Calculations on the molybdenum tungsten antimonide MoWSb3 (Cm) (at 1 GPa) with r²SCAN yield an average volume per atom of 21.1 Å³/atom.